First-principles data

the reaction CF3C(O)O* → CF2C(O)O* + F* on Ir(111) precovered with 7.8 F per nm², 1.03 nm² cell by RPBE//rev-vdW-DF2 (remark: not checked against measurements) → Δ_rE for separately adsorbed species 1.41 eV
α-Ga2O3:Hf (R-3c) with 1.56% of Ga replaced by Hf (6.5 × 10^20 cm^-3), periodic array of neutral dopants, at the undoped r2SCAN lattice by DFT-r2SCAN (remark: not checked against measurements) → average linear lattice strain if the cell were allowed to relax 0.290 %, lattice strain Δc/c₀ at zero stress 0.286 %, in-plane lattice strain (⊥ c) on relaxing the cell 0.291 %, Δa/a per unit doping concentration 4.47 Å^3, calculated strain-only band gap change ΔE_g on doping -0.097 eV
amorphous In2O3, reaction In-O + CH3OH → In-OCH3 + H-O of one molecule with one In-O bond, at one 2.05 Å bond picked as typical, with the attacked In bonded to 6 O, and the leaving O to 3 In at angles of 102° and 130° to the bond by rev-vdW-DF2 on r²SCAN+rVV10 geometries (remark: the same calculation in r2SCAN+rVV10 missed its lab check on reaction energies; a learned potential made the glass; other bonds change too; the search is unsure in glasses with a metal; the molecule falls apart with no barrier; the attacked bond doesn't fully break; includes a lasting rearrangement of the glass) → ΔE_r with respect to the isolated gas molecule and the empty glass host (exothermic if < 0) 3.53 eV
bare monoclinic ZrO2(-111), ligand transfer O* + COCl2 → O-COCl* + Cl*, which hands Cl to a top Zr atom (originally bonded to 6 O), 1.33 nm² cell by transition-state theory on RPBE//r²SCAN+rVV10 (remark: not checked against measurements; a lower path may exist) → base-10 logarithm of the forward rate per unoccupied site in s⁻¹, from the gas at 1 Torr, 350 °C -3.3
bare monoclinic HfO2(001), N atom (bonded to N) of intact adsorbed N2, coverage 0.95 per nm² by PBEsol ΔSCF on r²SCAN+rVV10 geometries (remark: its lab check passed, but had no case like this; the surface is metastable, as it has a lower form; less sure, as electrons probably drifted into a level that the hole pulls down) → N 1s core ionization energy (relative to the vacuum level of the surface with no adsorbate, calibrated using one experimental peak) 407.58 eV
reactant complex (RC) of the protolysis In(NH2)2Cl(g) + NH3(g) → In(NH2)3(g) + HCl(g), singlet by r²SCAN-D4//ωB97X-D3(BJ) (remark: not checked against measurements) → relative enthalpy at 298 K (vs. separated reactants) -88.7 kJ mol⁻¹
missing Ga atom near the Al2O3/Ga-terminated GaAs(001) interface, 9.0 Å into the GaAs from interface 2, the lower cation-terminated (001) face of GaAs against Al2O3, at a site bonded to 4 As, Fermi level at the VBM of GaAs, against α-Ga by DFT-HSE06 (remark: one site in one model; a hybrid's energy for a metal is a doubtful reference; not checked against measurements) → formation energy, charge state -1 4.23 eV, formation energy, charge state -2 4.61 eV, formation energy, charge state -3 5.35 eV
gas-phase dissociative electron attachment e⁻ + Mg(EtCp)(NH2) → Mg(NH2) + EtCp⁻ by PBE0-D3(BJ)//ωB97X-D3(BJ) (remark: not checked against measurements) → 0 K thermochemical threshold energy 1.75 eV
aluminium nitride, P_Al, net spin 1 μB at charge +1 and 0 μB at charge 0, in a metastable form at charge 0 by HISS (remark: one charge is never the lowest (negative U); one vibration describes it poorly; such values missed their lab check) → Huang–Rhys S of the final charge state +1 after a vertical transition at the geometry of charge state 0 38, effective phonon frequency ħΩ for charge state +1 in the +1/0 configuration coordinate diagram 54 meV, Huang–Rhys S of the final charge state 0 after a vertical transition at the geometry of charge state +1 53, effective phonon frequency ħΩ for charge state 0 in the +1/0 configuration coordinate diagram 45 meV, free-to-bound emission linewidth at 0 K (hole capture in charge state 0) 0.55 eV
amorphous indium gallium zinc oxide with an atomic ratio of In:Ga:Zn = 2:1:2, In atom (bonded to 6 O; 3.01 Å from the defect) at an O vacancy with one H 2.2 Å away (charge -1; as H on metal; the missing O was bonded to 3 In and 1 Ga; the metals nearest to the vacant site are Ga at 1.6 Å, In at 2.2 Å, In at 2.5 Å, In at 2.5 Å and Ga at 3.4 Å) by HSE06 on r²SCAN geometries (remark: such values missed their lab check, which had only other elements; a learned potential made the glass; it may ionize in a larger cell; metals trap two of the electrons, and in HSE06 such forms are almost never as stable as charge +1) → indium-115 quadrupolar coupling C_Q -105 MHz
amorphous In-Ga oxide (In:Ga = 2:1), O atom (bonded to 3 In and 1 Ga at 1.97 to 2.22 Å), defect-free, quenched sample 3 by LAK on r²SCAN geometries (remark: such values missed their lab check; a learned potential made the glass) → ¹⁷O NMR quadrupolar coupling parameter C_Q 1.61 MHz
AlH3(N(CH3)3) adsorbed on Mo(110) precovered with 3.6 N(CH3)2 per nm², 1.12 nm² cell by RPBE//rev-vdW-DF2 (remark: the same calculation in rev-vdW-DF2 missed its lab check on clean surfaces; the layer rearranges into a higher form than its reference, and a lower one may exist; it may split as it lands) → adsorption energy E_ads (negative = bound) -0.53 eV
amorphous indium gallium zinc oxide with an atomic ratio of In:Ga:Zn = 1:3:6, In atom (bonded to 4 O; 2.79 Å from the defect) at interstitial H (charge +1; as a hydroxyl; nearest metals Zn at 2.5 Å, Ga at 2.7 Å, In at 2.8 Å, Zn at 3.0 Å and Zn at 3.1 Å) by HSE06 on r²SCAN geometries (remark: such values missed their lab check, which had only other elements; a learned potential made the glass) → indium-115 quadrupolar coupling C_Q -156 MHz
Ru(0001), with a quarter layer of O in hcp hollows (2×2), F atom (bonded to C; one of 3 alike) of intact adsorbed CF3, coverage 0.99 per nm² by PBEsol ΔSCF on r²SCAN+rVV10 geometries (remark: its lab check passed, but had no case like this) → E_B(F 1s) (E_F = 0, calibrated to one experimental line) 685.58 eV
diamond(111), with one H on each top C atom, after adsorbing 4.6 H per nm², 0.88 nm² cell by r²SCAN+rVV10 (remark: a rebuilt layer, which a real surface needn't reach; from a provisional projection) → H-C ICOHP (avg.), added H attached to 1 C -9.84 eV, mean H-C bond order (ICOBI) for added H bonded to 1 C 0.90
gaseous WCl3Br, name: bromotrichlorotungsten by binary-encounter-Bethe (BEB) theory on G0W0 levels//ωB97X-D3(BJ) (remark: not checked against measurements) → maximum of the total ionization cross section σ_ion(E) for electron collisions 19.5 Å², electron energy at the ionization cross section maximum 66 eV
3C polytype of SiC (F-43m) with beryllium substituting for 6.25% of the silicon at a dopant density of 3.0×10²¹ cm⁻³, periodic array of neutral dopants, at the undoped r2SCAN lattice, site symmetry -43m, no spin-orbit coupling by TASK on r²SCAN geometries (remark: the same calculation in HSE06 missed its lab check; another form is close in energy, and other methods may prefer it) → calculated change in the gap between the host-like VBM and CBM on doping -0.024 eV
amorphous oxide of In and Ga in the atomic ratio 1:1, In atom (with a share of the trapped electrons; neighbours O at 2.07, 2.25, 2.27 and 2.30 Å; nearest metal In at 2.75 Å; 1.87 Å from the defect) at an O vacancy with one H 2.5 Å away (charge -1; as H on metal; the missing O was bonded to 3 In; the metals nearest to the vacant site are In at 1.6 Å, In at 1.9 Å, In at 2.2 Å, Ga at 3.2 Å and In at 3.5 Å) by HSE06 ΔSCF on r²SCAN geometries (remark: not checked against measurements; a learned potential made the glass; metals trap two of the electrons, and in HSE06 such forms are almost never as stable as charge +1; without the cell's charged background, about 0.2 eV higher per unit of positive charge) → ΔBE(In 3d) relative to the In mean in the defect-free film -0.11 eV
Rh(Me-amd)(CO)2* → Rh(CH3NC(CH3)NCH2)(CO)2* + H* on Rh(111) with 10.2 O nm⁻² preadsorbed, 1.57 nm² cell, Me-amd: N,N'-dimethylacetamidinate by RPBE//rev-vdW-DF2 (remark: the reactant is unbound in this method, so this means little) → forward barrier E_a,fwd, referenced to the adsorbed reactant 0.00 eV
OsAl intermetallic [Pm-3m], suspended 0.99 nm diameter [110]-oriented nanowire, 24 atoms per repeat, as Al12Os12 by DFT-r2SCAN (remark: partly reconstructed from the ideal cut) → average bond length change upon relaxation from the ideal cut 0.5 %, largest center-to-center distance between atoms across the nanowire 8.3 Å
alpha-Al2O3 [R-3c], Mg on Al's site next to Y on Al's site, charge +1, spin 1, about C1 symmetry, nucleus: O with 3 Al at 1.88 to 2.13 Å, with the most spin by DD-PBE0 on HSE06 geometries → isotropic hyperfine parameter a for ¹⁷O -28.6 MHz, uniaxial hyperfine constant b of the oxygen-17 nucleus (A∥ = a + 2b) -60.4 MHz, ¹⁷O nuclear quadrupole coupling e²Qq/h -13.2 MHz, net unpaired spin inside the atomic Voronoi polyhedron 0.783 electrons
Si(OSiH3)(OH)F-OSiH3 + NH4⁺/F⁻ (aqueous Si–O cleavage, SiO2 cluster model), 3 further explicit waters, etchant at 1 mol/L, its parts already together, associative path by ωB97M-V/SMD//B3LYP-D4 (remark: this method missed its lab check; the change with temperature is unreliable) → Gibbs free energy barrier at 80 °C (largest rise from the reactants or any preceding minimum) 75.0 kJ mol⁻¹, lg(k/s⁻¹) per bond from Eyring theory at 80 °C and c(preassociated etchant) = 1 mol/L 1.8
β-Ga2O3 [C2/m], Sr on Ga's site, charge +1, spin 1, on the Ga site with 6 O at a mean 2.00 Å, about Cs symmetry, nucleus: Ga with 6 O at 1.93 to 2.07 Å, 2.07 Å from the atom with the most spin, mean of 2 alike by r²SCAN on HSE06 geometries (remark: a lower, rearranged state exists; the isotropic part lacks core polarization; in a test radical the isotropic part was over 25% off the all-electron value) → ⁶⁹Ga isotropic hyperfine coupling -18.0 MHz, axial hyperfine coupling constant b of ⁶⁹Ga (with A∥ = a + 2b) 0.21 MHz
gaseous BH2(AsH3), name: (arsine)dihydridoboron by binary-encounter-Bethe (BEB) theory on G0W0 levels//ωB97X-D3(BJ) (remark: not checked against measurements) → total EI cross section (8 eV) 0.306 Å², total EI cross section (10 eV) 0.770 Å², total EI cross section (12 eV) 1.15 Å², total EI cross section (15 eV) 2.29 Å², total EI cross section (20 eV) 4.48 Å², total EI cross section (30 eV) 7.18 Å²
amorphous In-Ga oxide (In:Ga = 1:5), O atom (bonded to 3 Ga; 2.83 Å from the defect) at interstitial H (charge -1; as H on metal; nearest metals Ga at 1.5 Å, In at 2.3 Å, Ga at 2.3 Å, Ga at 3.5 Å and Ga at 3.5 Å) by DFT-r2SCAN (remark: not checked against measurements; a learned potential made the glass; usually not the lowest form at this charge; includes a lasting rearrangement of the glass; without the cell's charged background, about 0.2 eV higher per unit of positive charge; with the core hole its sign may differ) → O 1s binding energy shift in the initial-state approximation, relative to the O mean in the pristine film 0.01 eV, change in the atom's initial-state O 1s binding energy on introducing the defect -0.08 eV
Al(iPr-amd)Cl2* → AlCl2* + iPr-amd* on NiAl(100) (Al-terminated), iPr-amd: N,N'-diisopropylacetamidinate by harmonic transition-state theory on RPBE//rev-vdW-DF2 (remark: the barrier may be far too high, as the path may not begin at the reactant's lowest pose) → log10 of the forward rate constant in s⁻¹ at 200 °C 11.6, log10 of the forward rate constant in s⁻¹ at 300 °C 12.0, log10 of the forward rate constant in s⁻¹ at 400 °C 12.2, log10 k_b (s⁻¹ per site, unit coverages) at 300 °C 2.2, log10 of the probability of reaction per surface impingement from the gas at 300 °C -8.1
gas-phase protolysis Ti(N(CH3)2)4 + H2O2 → Ti(N(CH3)2)3(OOH) + HN(CH3)2 by r²SCAN-D4//ωB97X-D3(BJ) (remark: the same calculation in ωB97M-V missed its lab check on transition metals' reaction enthalpies) → reaction enthalpy ΔH_r (298 K) -78.4 kJ mol⁻¹
amorphous oxide of Ga and Zn in the atomic ratio 2:1, Ga atom (bonded to 4 O; to 5 O without the defect; 2.53 Å from the defect) at an O vacancy (charge 0; the missing O was bonded to 2 Ga and 2 Zn; nearest metals Zn at 1.6 Å, Zn at 1.6 Å, Ga at 1.9 Å, Ga at 2.5 Å and Ga at 3.5 Å) by HSE06 on r²SCAN geometries (remark: such values missed their lab check; a learned potential made the glass) → quadrupole interaction constant C_Q of the ⁷¹Ga nucleus 24.5 MHz
glassy Si2N2O, reaction Si-O + H2S → Si-SH + H-O of one molecule with one Si-O bond, at one 1.63 Å bond picked for a low transition state, with the attacked Si bonded to 3 O and 1 N, and the leaving O to 2 Si at an angle of 122° to the bond by PBE0-D3(BJ) on r²SCAN+rVV10 geometries (remark: a learned potential made the glass) → calculated supercell bandgap at the Γ point prior to insertion of the molecule 5.91 eV, calculated reactant-state energy gap of the cell at the Gamma point (molecule alongside) 5.69 eV
subsurface H interstitial in Ti(0001), 1.9 H atoms/nm², most stable site 2.15 to 4.3 Å deep by BEEF-vdW on rescaled rev-vdW-DF2 geometries (remark: the same calculation in rev-vdW-DF2 missed its lab check on pure metals; magnetic, but relaxed without spin) → energy difference ΔE with respect to H at the surface adsorption site 0.65 eV
Au at the Cu/TaN coincidence phase boundary, (111) plane of Cu against the N-terminated (0001) plane of WC-type TaN, substituting for Cu 0.8 Å from the interface plane, one solute atom per 0.66 nm², matched at 4:3 surface cells, rotated by 30°, TaN strained by -0.6% and -0.6% by DFT-r2SCAN (remark: not checked against measurements; an idealized interface, with no sites tried inside the TaN) → ΔE_seg (bulk Cu substitutional reference, negative = exothermic segregation) 0.89 eV
SiO2(101) (α-cristobalite, 4.9 single silanols/nm²), band of the bend of OH bonded to Hf and Si (one mode per cell) at the reacting site before the step O-HfCl3* + HCOOH → O-HfCl2(O2CH)* + HCl (earlier: HfCl4 binds at O-H and loses Cl as HCl), 1.6 nm² cell by DFT-PBEsol (remark: not checked against measurements) → IR intensity per cell with the field normal to the surface 110 km/mol